Computed values

Formula	Case	Functional	Remark	Ge 3d5/2 core-level binding energy (CLBE, from the surface's pre-adsorption vacuum level, aligned to one measured peak) [eV]	Ge 3d5/2 relative binding energy (substrate line set to zero) [eV]
pristine p(2×2)-reconstructed Ge(100) with buckled dimers	surface Ge atom (bonded to 3 Ge, and to Cl of the adsorbate; 0.5 Å below the adsorbate-free surface's top heavy atom) beside reacted ClF3 (split into Cl (on Ge) and 3 × F (on Ge)), coverage 0.78 per nm²	PBEsol ΔSCF on r²SCAN+rVV10 geometries	a 3p hole stands in for the 3d one; other products may be lower	34.27	0.44